With r2SCAN, we obtain for the (001) surface of orthorhombic CrSi2 in Fddd (10.5-Å-thick slab) a largest single-site spin moment (m_max) of 2.061 μB. Calculations on trigonal NiLi2O2 in P-3m1 with HSE12s yield a largest single-site spin moment (m_max) of 1.755 μB.